{"compound": "monoclinic GeNbSi5W2", "space_group": "Cm, no. 8", "method": "DFT-PBEsol", "E_form [eV per atom]": -0.4}
{"compound": "rhombohedral InO3Sc", "space_group": "R32, no. 155", "method": "DFT-PBEsol", "remark": "doubtful: it includes the strain energy of another functional's geometry", "E_form [eV per atom]": -2.6}